DFT results

Calculations on the etch step (*N)2(*NH)GeF + H2O(g) → (*N)2GeF(OH)···*NH2 (H2O adding across the Ge-N back bond (to *NH); Ge in place of the reacting Si atom) on NH2/NH-terminated β-Si3N4(0001) (6.0 NH2/nm², 6.0 NH/nm²) (in-plane cell area of 1.50 nm²) with HSE06-D3(BJ)//r²SCAN+rVV10 with a ωB97M-V cluster correction (remark: not checked against measurements) yield an adsorption energy before reaction (negative if bound) of -0.45 eV and a reaction energy (from the separated reactants to the product) of 0.27 eV.
With r²SCAN+rVV10, we obtain for bis(2,4-dimethylpentadienyl)ruthenium adsorbed on a-Ta2O5 with an OH site density of 4.7 sites/nm² (supercell area of 1.27 nm²) (remark: not checked against measurements; one patch of a glass that a learned potential made; the slab has a lower form) a molecular adsorption energy (negative if bound) of -1.41 eV.
Calculations on an ordered monolayer of the thiol C18H38S (R-SH → RS* + ½ H2, R = octadecyl) on clean iridium (111) surface (3.93 × 10¹⁴ molecules/cm², 1 per cell) with rev-vdW-DF2 (remark: not checked against measurements; a thicker slab probably binds a little more strongly) yield a reaction energy per molecule (from the uncoated surface and the gas, negative if favourable) of -3.26 eV and a reaction energy per area (from the uncoated surface and the gas, negative if favourable) of -12.8 eV/nm².
With HSE06 on r²SCAN geometries, we obtain for a Ga atom (bonded to 4 O; 3.01 Å from the defect) at an O vacancy (charge +2; the missing O was bonded to 2 In and 1 Ga; nearest metals In at 2.3 Å, In at 2.5 Å, Ga at 3.0 Å, In at 3.2 Å and Ga at 3.4 Å) in amorphous InGaZnO4 (remark: such values missed their lab check; a learned potential made the glass) a quadrupole coupling C_Q of ⁷¹Ga of 28.5 MHz.
With PBE0-D3(BJ)//ωB97X-D3(BJ), we obtain for gaseous TiF4(NHMe2) (name: (dimethylamine)tetrafluorotitanium) (remark: not checked against measurements) a vertical ionization energy of 10.90 eV, an adiabatic ionization energy (the cation is in loosely held pieces) of 8.61 eV, a vertical electron affinity of 0.31 eV, an adiabatic electron affinity of 1.03 eV and an anion vertical detachment energy of 1.87 eV.
Calculations on Mo-site Ru impurity at the edge dislocation (b = 1/2⟨111⟩) in cubic molybdenum [Im-3m] (b = 1/2⟨111⟩, ξ ∥ ⟨112⟩, (110) glide plane, defect repeated periodically every 7.7 Å along the line) with r²SCAN on PBEsol geometries (remark: this method missed its lab check in other metals) yield a binding energy to the dislocation (positive if they attract) of 0.95 eV.
Calculations on a substitutional Ba impurity at the B site in h-boron nitride with r²SCAN+rVV10 (remark: the spin is unsure; this charge state isn't settled) yield a local moment on the Ba atom (charge +1, in its PAW sphere) of 0.00 μB.
Calculations on Sc-substituted m-phase Hf0.5Zr0.5O2 (P21/c) with a Sc cation fraction of 6.25% and a compensating O-vacancy fraction of 1.56% (Hf15Zr15Sc2O63 SQS supercell, one configuration, matched to the polar phase's (001) plane at -3% biaxial strain, own lowest-energy orientation) with DFT-LDA (remark: not checked against measurements) yield an energy relative to the polar Pca21 film of -29.9 meV per formula unit.
With r²SCAN, we obtain for zinc blende AlN with Zr on 18.8% of the cation sites and compensating vacancies on 6.25% of the cation sites (stress-free, one quasi-random Al36Zr9N48 cell) (remark: not checked against measurements) an energy relative to the wurtzite phase of 108.2 meV per formula unit.
Calculations on the displacement of H2O from [Ru(NH3)(H2O)5]³⁺ by NH3 to form [Ru(NH3)2(H2O)4]³⁺ in aqueous solution with PBE0-D3(BJ)/SMD//B3LYP-D4 with 12 explicit outer waters (remark: the same calculation in ωB97M-V/SMD missed its lab check; the method's mean absolute error on like measurements is 2.2 log units) yield a log10 of the binding constant at 25 °C of 8.3.
With DFT-LDA, we obtain for wz-Al0.75Sc0.25N with a cation-site Y concentration of 16.7% ((0001)-oriented film at +1% biaxial strain, single Al28Sc12Y8N48 special quasirandom structure, monodomain) (remark: not checked against measurements) a piezoelectric constant e33 of 3.19 C/m², a piezoelectric constant e31 of -0.83 C/m², a piezoelectric constant e15 of -0.25 C/m² and a piezoelectric constant e31,f of a clamped film of -3.43 C/m².
Calculations on the Al-F pair (Al(Hf)–F(i)) in baddeleyite-type hafnium oxide (charge -1, spin 1/2, about C1 symmetry, nucleus: O with 3 Hf at 2.06 to 2.13 Å, 2.49 Å from the atom with the most spin) with HSE (remark: this charge is never the stable one; the sign means little, as η is near 1) yield a quadrupole coupling eQVzz/h of ¹⁷O of -1.08 MHz and a field-gradient asymmetry η of 0.97.
With r²SCAN, we obtain for an H atom (of a hydroxyl; nearest O at 0.974 and 1.91 Å; its O has Ga at 1.97 Å (which has 5 O), Zn at 2.04 Å (5 O)) at interstitial H (charge -1; as a hydroxyl; nearest metals Ga at 2.4 Å, Zn at 2.4 Å, Ga at 2.7 Å, Ga at 2.8 Å and Ga at 2.8 Å) in amorphous Ga-Zn-O with Ga:Zn = 1:1 (remark: such values missed their lab check, which had only other elements; a learned potential made the glass; metals trap two of the electrons, and in HSE06 such forms are almost never as stable as charge +1; includes a lasting rearrangement of the glass) a quadrupole coupling C_Q of ²H of 0.259 MHz and a field-gradient asymmetry η of 0.10.
With binary-encounter-Bethe (BEB) theory on Hartree-Fock orbitals with an ωB97M-V threshold, we obtain for gaseous IrO2F2 (name: difluorodioxoiridium) (remark: not checked against measurements; its ionization threshold is unsure; Hartree-Fock's electronic state may differ from DFT's) a peak total electron-impact ionization cross section of 8.12 Å² and an electron energy at the peak of the ionization cross section of 112 eV.
Calculations on an ordered monolayer of the amine C8H19N (R-NH2 → RNH2*, R = octyl) on pristine (-111) facet of monoclinic-phase ZrO2 (2.25 × 10¹⁴ molecules/cm², 1 per cell) with rev-vdW-DF2 (remark: this kind of calculation missed its lab check; such changes were mostly too negative) yield a change in work function on coating (the step in the vacuum level, with no band bending) of -1.59 eV.
With rev-vdW-DF2//r²SCAN+rVV10, we obtain for the reaction Ga(CH3)3(g) → Ga(CH3)2* + CH3* (dissociative adsorption) at two bonded surface atoms (bare Si and bare Si) on H-terminated Si(110) except at the reaction site (surface supercell of 1.25 nm²) (remark: r2SCAN+rVV10 missed its lab check on barriers; the saddle may be that of another motion) an activation barrier (from the adsorbed state) of 0.04 eV, a transition-state energy (relative to the separated reactants) of -0.62 eV, a reverse barrier (from an intermediate) of 2.02 eV and an overall barrier (largest rise from any state to a later one) of 0.04 eV.
With HISS, we obtain for nitrogen vacancy near the Si3N4/Si(001) interface (0.1 Å into the Si from interface 1, Si coordination 3) (remark: one site in one model; shallow levels aren't counted) a stable charge with the Fermi level at the VBM of Si of 1 e and a stable charge with the Fermi level at the CBM of Si of -1 e.
With binary-encounter-Bethe (BEB) theory on Hartree-Fock orbitals with an ωB97M-V threshold, we obtain for gaseous InF3 (name: indium trifluoride) (remark: not checked against measurements) a total electron-impact ionization cross section at 200 eV of 6.06 Å², a total electron-impact ionization cross section at 500 eV of 4.16 Å² and a total electron-impact ionization cross section at 1000 eV of 2.70 Å².
With r²SCAN+rVV10, we obtain for the etch step *AlCl + *O + HF(g) + HF(g) → *AlCl-F + *O-H + HF(g) (HF splitting its H-F bond over AlCl and O, with a second HF as the proton's relay) on chlorinated α-Al2O3(0001) surface with 5.1 terminal Cl/nm² and 5.1 bridging OH/nm² (in-plane cell area of 1.37 nm²) a length of the new Al-F bond in the product of 1.76 Å and a length of the new O-H bond in the product of 0.97 Å.
Calculations on the gas-phase reaction PtF5 → PtF4 + F with PBE0-D3(BJ) yield a Pt-F distance to the leaving ligand in the reactant of 1.855 Å, a total Wiberg-Mayer bond order to the leaving ligand of 0.60, a relaxed force constant of the bond that breaks of 479 N/m, a Bader charge on the leaving ligand in the reactant of -0.49 e and an electronic dissociation energy to unrelaxed fragments of 320 kJ/mol.
With r²SCAN+rVV10, we obtain for the reaction Si-N + HBr → Si-Br + H-N of one molecule with one Si-N bond in a-SiCN:H with 39 at.% H (modeled as Si36N22C28H54) (one typical site, r(Si–N) = 1.77 Å, CN of attacked Si = 3 N + 1 C, CN of leaving N = 3 Si, θ(Si–N–Si) = 118°, 122° from the reacting bond) (remark: this method missed its lab check on reaction energies; the glass is a bond-switching model) a free energy of reaction (each gas at 1 bar, 25 °C) of -0.09 eV, a free energy of reaction (each gas at 1 bar, 400 °C) of 0.49 eV and a free energy of reaction (each gas at 1 bar, 900 °C) of 1.24 eV.
With ωB97M-V//r²SCAN+rVV10, we obtain for the ligand transfer F* + SiCl4 → Cl* + SiFCl3, which hands Cl to a top Hf atom (originally bonded to 6 F) on amorphous-state HfOF2 (cell area 1.39 nm²) (remark: not checked against measurements; one site of one small amorphous model) an adsorption energy before reaction (negative if bound) of -0.71 eV, a reaction energy (from the separated reactants to the separated products) of -0.16 eV, a reaction energy (from the separated reactants to the adsorbed products, before desorption) of -0.57 eV, a desorption energy of the gaseous product of 0.41 eV and a reaction energy (from the separated reactants to the separated products, in the surface's lowest form found) of -0.27 eV.
With transition-state theory with Eckart tunneling on ωB97M-V//ωB97X-D3(BJ), we obtain for WF6 + AlH3 → WHF5 + AlH2F (gas-phase ligand exchange) (remark: not checked against measurements; overstated, as the saddle lies below the reactants; the pair may be trapped as a complex) a log10 of the rate constant in cm³ molecule⁻¹ s⁻¹ (100 °C, high-pressure limit) of -13.2, a log10 of the rate constant in cm³ molecule⁻¹ s⁻¹ (200 °C, high-pressure limit) of -13.0, a log10 of the rate constant in cm³ molecule⁻¹ s⁻¹ (300 °C, high-pressure limit) of -12.8 and a log10 of the rate constant in cm³ molecule⁻¹ s⁻¹ (400 °C, high-pressure limit) of -12.7.
Calculations on the reaction WHCl5* → WCl5* + H* on W(110) with harmonic transition-state theory on r²SCAN+rVV10//rev-vdW-DF2 (remark: the same calculation in rev-vdW-DF2 missed its lab check on barriers; the saddle is mainly another motion than the bond's breaking) yield a log10 of the backward rate constant in s⁻¹ (300 °C, per site at unit coverages) of 0.1.
With PBE0-D3(BJ)/SMD//B3LYP-D4 with 12 explicit outer waters, we obtain for the aqueous equilibrium [Al(H2O)6]³⁺ + C6H15NO3 ⇌ [Al(C6H16NO3)(OH)(H2O)4]³⁺ + H2O (ligand, in any protonation state: triethanolamine) (remark: the same calculation in ωB97M-V/SMD missed its lab check; the method's mean absolute error on like measurements is 2.2 log units) a log10 of the binding constant at 25 °C of 4.8.
Calculations on wz-GaN with a cation-site Gd concentration of 16.7% (fully relaxed, one Ga40Gd8N48 SQS, uniform switching through the layered hexagonal (P6_3/mmc) structure) with GGA-PBEsol yield a spontaneous polarization (half the charge switched along c) of 120.5 μC/cm².
With HSE06 on r²SCAN geometries, we obtain for an O atom (bonded to 2 In and 2 Zn at 2.07 to 2.16 Å) in amorphous phase of In-Ga-Zn-O with 2:1:2 cation stoichiometry (quenched, defect-free, sample ID 1) (remark: such values missed their lab check; a learned potential made the glass) a quadrupole coupling C_Q of ¹⁷O of -1.79 MHz.
Calculations on a free-standing 0.76 nm thick (100) film of Rh [Fm-3m] (4 atomic layers, with 6.9 Cl atoms/nm² adsorbed in an ordered layer on the top face, 300 K, current along [001]) with RPBE on rescaled r²SCAN geometries (remark: not checked against measurements) yield a ballistic conductance per width of 14.8 G₀/nm, a ballistic conductance per cross-sectional area of 1.49 ×10¹⁵ S/m², a ratio to the bulk's ballistic conductance per area of 0.639 and a ratio to the bulk's conductivity (at the same constant relaxation time) of 0.368.
With r²SCAN, we obtain for N trapped at a vacancy in Hf [P63/mmc] (vacancies in equilibrium, under 1 bar each of NH3 and H2, if no compound forms) (remark: not checked against measurements; a site further from the vacancy may bind it more; beyond the dilute limit, so only a formal value) a log10 of the solubility in N atoms per host atom (100 °C) of 10.2, a log10 of the solubility in N atoms per host atom (400 °C) of 6.6 and a log10 of the solubility in N atoms per host atom (800 °C) of 5.2.
Calculations on an O atom (bonded to 2 In, 1 Ga and 1 Zn; 3.26 Å from the defect) at an O vacancy (charge +2; the missing O was bonded to 1 In, 2 Ga and 1 Zn; nearest metals Zn at 2.3 Å, In at 2.6 Å, Ga at 2.8 Å, Ga at 2.9 Å and Ga at 3.1 Å) in amorphous phase of In-Ga-Zn-O with 1:3:6 cation stoichiometry with HSE06 on r²SCAN geometries (remark: such values missed their lab check; a learned potential made the glass; the sign means little, as η is near 1) yield a quadrupole coupling C_Q of ¹⁷O of -3.42 MHz.
Calculations on antipolar orthorhombic (Pbca) HfO2 with Nd on 18.8% of the cation sites and compensating vacancies on 4.69% of the O sites (stress-free, one quasi-random Hf26Nd6O61 cell) with HSE06 on r²SCAN+rVV10 geometries (remark: not checked against measurements; the antipolar phase is strongly distorted; 4f levels left out) yield a calculated band gap (counting any defect levels) of 5.23 eV.
Calculations on the B-vacancy pair (B(Ga)–V(Ga)) in wurtzite gallium nitride [P63mc] (charge -2, spin 1/2, about C1 symmetry, nucleus: Ga with 4 N at 1.93 to 1.99 Å, 1.99 Å from the atom with the most spin) with r²SCAN on HSE06 geometries yield a quadrupole coupling eQVzz/h of ⁶⁹Ga of 16.6 MHz and a net spin on the atom (in its Voronoi cell) of -0.008 electrons.